amorphous HfO2 with 6.7×10¹⁴ OH/cm², reaction [C4H9S]* + InMe3 → Me* + [C4H9S]InMe2 (InMe3 = trimethylindium) at a full inhibitor layer of butanethiol (bound by BuSH + OH* → C4H9S* + H2O; 3.3 per nm²), 1.19 nm² cell, gas at 10 Pa by transition-state theory on rev-vdW-DF2//r²SCAN+rVV10 (remark: not checked against measurements; from a constrained structure, not a true saddle; one patch of a glass that a learned potential made; the products lie above the transition state; with estimated vibrations) → log10 of the rate constant of the reaction from the adsorbed state in s⁻¹ (250 °C) 4.2
clean (111) facet of Cu, dicobalt hexacarbonyl tert-butylacetylene adsorbed on a full inhibitor layer of aniline (bound by aniline → C6H6N* + ½ H2; 5.4 per nm²), 1.48 nm² cell by transition-state theory on r²SCAN+rVV10 (remark: not checked against measurements; with estimated vibrations) → log10 of the rate constant of molecular desorption in s⁻¹ (150 °C) 12.2
clean (110) facet of Mo, reaction AlCl3 → AlCl2* + Cl* at a full inhibitor layer of (dimethylamino)trimethylsilane (bound by SiMe3(NMe2) → SiC5H14N* + ½ H2; 2.0 per nm²), 1.54 nm² cell by optB88-vdW//r²SCAN+rVV10 (remark: not checked against measurements; other bonds change too; the inhibitors move aside, over an unknown barrier) → reaction energy (from the separated reactants to the adsorbed products) -2.72 eV
clean (110) facet of W, reaction MoCl5 → MoCl5* (between the inhibitors) at a full inhibitor layer of CF3C2H4SH (bound by CF3C2H4SH → C3H4SF3* + ½ H2; 6.1 per nm²), less one molecule per cell,, 1.48 nm² cell, gas at 10 Pa by transition-state theory on r²SCAN+rVV10 (remark: not checked against measurements; from a constrained structure, not a true saddle; the inhibitors move aside, over an unknown barrier; the reference layer relaxed to a lower form; the top may be a constrained point on the way into the layer; with estimated vibrations) → log10 of the prefactor of the reaction from the adsorbed state in s⁻¹ (400 °C) 11.8, log10 of the rate constant of the reaction from the adsorbed state in s⁻¹ (400 °C) 3.0
amorphous SiO2 with 4.1 OH per nm², reaction O-[C10H23Si]* + MoO2Cl2 → O-MoOCl2(O[C10H23Si])* at a full inhibitor layer of (dimethylamino)dimethyl(octyl)silane (bound by SiMe2(nOct)(NMe2) + H* → SiC10H23* + C2H7N; 2.8 per nm²), 1.45 nm² cell by ωB97M-V//r²SCAN+rVV10 (remark: not checked against measurements; an unconfirmed saddle; one patch of a glass that a learned potential made; the slab has a lower form) → transition-state energy (relative to the separated reactants) 1.30 eV, activation barrier (from the adsorbed state) 2.03 eV
Cu2O(100) with 5.6 bridging OH per nm² (a model of copper's native oxide), carrying the product of O-H* + MoF6 → O-MoF5* + HF, reaction MoF5* + H2 → MoHF4* + HF, 1.43 nm² cell by r²SCAN+rVV10 (remark: the precursor's own reaction is doubtful; the saddle covers only part of the step) → Bader charge of the reacting Mo atom at the transition state 2.71 e, Bader charge of the reacting F atom at the transition state -0.79 e
NH-terminated TiN(111) (a full NH monolayer on the sites of the next N layer), reaction N-H* + HfCp(NMe2)3 → N-Hf(C5H5)(NMe2)2* + HNMe2 (HfCp(NMe2)3 = (cyclopentadienyl)tris(dimethylamido)hafnium), 0.93 nm² cell by optB88-vdW//r²SCAN+rVV10 (remark: not checked against measurements) → reaction energy (from the separated reactants to the separated products) -0.48 eV
clean (0001) facet of Ru, dimethylbis(methylcyclopentadienyl)hafnium adsorbed on a full inhibitor layer of aniline (bound by aniline → C6H6N* + ½ H2; 1.9 per nm²), 1.57 nm² cell by r²SCAN+rVV10 (remark: not checked against measurements) → molecular adsorption energy (negative if bound) -1.04 eV
native cobalt oxide, modelled as wurtzite CoO(0001) with 5.7 bridging OH/nm², reaction Ru(tmm)(CO)3 → Ru(tmm)(CO)2* + CO (Ru(tmm)(CO)3 = tricarbonyl(trimethylenemethane)ruthenium) at a full inhibitor layer of 3-hexyne (bound by hexyne + H* → C6H11*; 2.8 per nm²), 1.40 nm² cell by optB88-vdW//r²SCAN+rVV10 (remark: not checked against measurements; from a constrained structure, not a true saddle; this method nearly closes the oxide's gap) → transition-state energy (relative to the separated reactants) 3.57 eV, activation barrier (from the adsorbed state) 4.09 eV, shift of the transition-state energy by the inhibitor (inhibited less uninhibited surface, each at its best site) 2.95 eV
Si(100)-(2×1), with one H on each dimer atom, carrying the product of Si-H* + Ru(EtCp)(dmpd) → Si-Ru(EtCp)* + Hdmpd, reaction Ru(EtCp)* + H2 → RuH* + EtCpH, 1.18 nm² cell, gas at 10 Pa by transition-state theory on HSE06-D3(BJ)//r²SCAN+rVV10 (remark: not checked against measurements; the reference surface relaxed to a lower form; the saddle may be that of another motion) → Arrhenius activation energy of the reaction from the adsorbed state (250 °C) 0.43 eV, log10 of the rate constant of the reaction from the adsorbed state in s⁻¹ (250 °C) 6.9, log10 of the forward rate per site in s⁻¹, ignoring the reverse reaction (250 °C) 2.3
N-MoO2Br* on AlN(0001) (surface Al terminated by 75% NH2 and 25% NH3), formed by reaction of MoO2Br2 with N-H* and elimination of HBr, reaction MoO2Br* + H2 → MoHO2* + HBr, 1.00 nm² cell by HSE06-D3(BJ)//r²SCAN+rVV10 (remark: not checked against measurements; an unconfirmed saddle; the polar slab has an unscreened field; the precursor's own reaction is doubtful) → activation barrier (from the adsorbed state) 1.41 eV, transition-state energy (relative to the separated reactants) 1.31 eV
a-MoO3 surface (4.1 OH nm⁻²) representing the native oxide of molybdenum, reaction MoCl5 → MoCl4* + Cl* at a full inhibitor layer of (dimethylamino)trimethylsilane (bound by SiMe3(NMe2) + H* → SiC3H9* + C2H7N; 2.7 per nm²), less one molecule per cell,, 1.46 nm² cell by r²SCAN+rVV10 (remark: not checked against measurements; a surface atom is drawn up, over an unknown barrier; one patch of a glass that a learned potential made) → reaction energy (from the separated reactants to the adsorbed products) -0.77 eV